Within r²SCAN, the (010) surface plane of orthorhombic SnS in #62 (t_film = 4.0 Å) is found to have an ionization energy of 5.34 eV. As measured, SnS (Pnma) has an ionisation energy of 4.71 eV (single crystal, 300 K, XPS).
Within PBE, the (100) surface plane of tetragonal NiPd₂RuGe₂ in #129 (t_film = 3.6 Å) is found to have a surface energy σ of 1.44 J/m².
Within HSE06@PBE, tetragonal Ba₃SiO₅ in #140 is found to have a computed band-gap energy of 5.04 eV.
GaAlNP in R3m was studied in PBE, where its formation energy from the elements equals -0.38 eV per atom.